Computed values

* clean Ru(0001) surface, reaction CoCp2 → Co(C5H5)* + C5H5* (CoCp2 = bis(cyclopentadienyl)cobalt), 1.01 nm² cell, gas at 10 Pa: transition-state theory on r²SCAN+rVV10 (remark: this method missed its lab check on sticking probabilities; a higher saddle may lie on the way; an unconfirmed saddle; with estimated vibrations) log10 of the forward prefactor in s⁻¹ at 250 °C, with the adsorbed state as the initial state 11.8, lg(k/s⁻¹) for the reaction starting from the adsorbed state, 250 °C 8.3
* a-SiO$_{2}$ (4.1 OH/nm²), reaction [C5H9O2]* + MoCl5 → Cl* + [C5H9O2]MoCl4 at a full inhibitor layer of pivalic acid (bound by tBuCOOH + OH* → C5H9O2* + H2O; 2.8 per nm²), less one molecule per cell,, 1.45 nm² cell, gas at 10 Pa: transition-state theory on r²SCAN+rVV10 (remark: not checked against measurements; a higher saddle may lie on the way; an unconfirmed saddle; one patch of a glass that a learned potential made; the slab has a lower form; with estimated vibrations) log10 of the forward prefactor in s⁻¹ at 400 °C, with the adsorbed state as the initial state 13.2, lg(k/s⁻¹) for the reaction starting from the adsorbed state, 400 °C -4.7
* a-Al$_{2}$O$_{3}$ (7.2 OH/nm²), reaction Ru(tmm)(CO)3 → Ru(tmm)(CO)2* + CO (Ru(tmm)(CO)3 = tricarbonyl(trimethylenemethane)ruthenium) at a full inhibitor layer of acetic acid (bound by AcOH + OH* → C2H3O2* + H2O; 5.4 per nm²), 1.11 nm² cell, gas at 10 Pa: transition-state theory on r²SCAN+rVV10 (remark: not checked against measurements; a higher saddle may lie on the way; a surface atom is drawn up, over an unknown barrier; an unconfirmed saddle; one patch of a glass that a learned potential made; the reference layer relaxed to a lower form; the slab has a lower form; with estimated vibrations) log10 of the forward prefactor in s⁻¹ at 250 °C, with the adsorbed state as the initial state 13.4, lg(k/s⁻¹) for the reaction starting from the adsorbed state, 250 °C -15.9
* a-Si$_{3}$N$_{4}$ with 4.3 NH$_{2}$/nm² and 4.3 NH/nm², reaction N-H* + Ru(PhEt)(Et-chd) → N-Ru(Et-chd)(PhEt·H)* (Ru(PhEt)(Et-chd) = (1-ethyl-1,4-cyclohexadiene)(ethylbenzene)ruthenium) at a full inhibitor layer of acetic acid (bound by AcOH + NH2* → C2H3O2* + NH3; 4.3 per nm²), less one molecule per cell,, 1.16 nm² cell, gas at 10 Pa: transition-state theory on r²SCAN+rVV10 (remark: not checked against measurements; a spectator ligand has slipped on or left its metal; an unconfirmed saddle; crowded by its periodic images; its edge-sharing tetrahedra may be unusually reactive; one patch of a glass that a learned potential made; the slab has a lower form; with estimated vibrations) log10 of the forward prefactor in s⁻¹ at 250 °C, with the adsorbed state as the initial state 12.6, lg(k/s⁻¹) for the reaction starting from the adsorbed state, 250 °C -12.8
* clean W(110) surface, reaction HfCl4 → HfCl3* + Cl* at a full inhibitor layer of diethyl disulfide (bound by Et2S2 → 2 C2H5S*; 2.7 per nm²), 1.48 nm² cell, gas at 10 Pa: transition-state theory on r²SCAN+rVV10 (remark: not checked against measurements; from a constrained structure, not a true saddle; the inhibitors move aside, over an unknown barrier; the top may be a constrained point on the way into the layer; with estimated vibrations) log10 of the forward prefactor in s⁻¹ at 250 °C, with the adsorbed state as the initial state 12.1, lg(k/s⁻¹) for the reaction starting from the adsorbed state, 250 °C 8.6
* clean Cu(111) surface, reaction Hf(NMe2)4 → Hf(NMe2)3* + NMe2* (Hf(NMe2)4 = tetrakis(dimethylamido)hafnium) at a full inhibitor layer of benzotriazole (bound by benzotriazole → C6H4N3* + ½ H2; 4.7 per nm²), less one molecule per cell,, 1.48 nm² cell, gas at 10 Pa: transition-state theory on r²SCAN+rVV10 (remark: not checked against measurements; from a constrained structure, not a true saddle; the inhibitors move aside, over an unknown barrier; with estimated vibrations) log10 of the forward prefactor in s⁻¹ at 250 °C, with the adsorbed state as the initial state 9.9, lg(k/s⁻¹) for the reaction starting from the adsorbed state, 250 °C -18.7
* clean TiN(100) surface, reaction Ru(tmm)(CO)3 → Ru(tmm)(CO)2* + CO* (Ru(tmm)(CO)3 = tricarbonyl(trimethylenemethane)ruthenium) at a full inhibitor layer of methanethiol (bound by MeSH → CH3S* + ½ H2; 6.2 per nm²), 1.78 nm² cell, gas at 10 Pa: transition-state theory on r²SCAN+rVV10 (remark: not checked against measurements; from a constrained structure, not a true saddle; with estimated vibrations) log10 of the forward prefactor in s⁻¹ at 250 °C, with the adsorbed state as the initial state 11.3, lg(k/s⁻¹) for the reaction starting from the adsorbed state, 250 °C -3.7
* amorphous HfO2 with 6.7 OH per nm², carrying the product of O-H* + RuO4 → O-RuO3(OH)*, reaction RuO3(OH)* + H2 → RuHO2(OH)2*, 1.19 nm² cell, gas at 10 Pa: transition-state theory on r²SCAN+rVV10 (remark: not checked against measurements; its electronic state is in doubt; one patch of a glass that a learned potential made; other bonds change too; with estimated vibrations) log10 of the forward prefactor in s⁻¹ at 250 °C, with the adsorbed state as the initial state 10.8, lg(k/s⁻¹) for the reaction starting from the adsorbed state, 250 °C -6.3
* clean Co(0001) surface, reaction [C5H7O2]* + Ru(tmm)(CO)3 → [C5H7O2]Ru(tmm)(CO)2* + CO (Ru(tmm)(CO)3 = tricarbonyl(trimethylenemethane)ruthenium) at a full inhibitor layer of acetylacetone (enol) (bound by Hacac → C5H7O2* + ½ H2; 2.7 per nm²), 1.47 nm² cell, gas at 10 Pa: transition-state theory on r²SCAN+rVV10 (remark: not checked against measurements; an unconfirmed saddle; with estimated vibrations) log10 of the forward prefactor in s⁻¹ at 250 °C, with the adsorbed state as the initial state 12.5, lg(k/s⁻¹) for the reaction starting from the adsorbed state, 250 °C -6.7
* Cu$_{2}$O(100) with 5.6×10¹⁴ cm⁻² bridging OH (copper native oxide model), reaction HfCp(OMe)3 → Hf(C5H5)(OMe)2* + OMe* (with one of the surface's OH pulled off it and onto the Hf, so that the unit has no bond to the surface; HfCp(OMe)3 = (cyclopentadienyl)trimethoxohafnium), 1.43 nm² cell, gas at 10 Pa: transition-state theory on r²SCAN+rVV10 (remark: this method missed its lab check on sticking probabilities; with estimated vibrations) log10 of the forward prefactor in s⁻¹ at 250 °C, with the adsorbed state as the initial state 13.4, lg(k/s⁻¹) for the reaction starting from the adsorbed state, 250 °C 8.2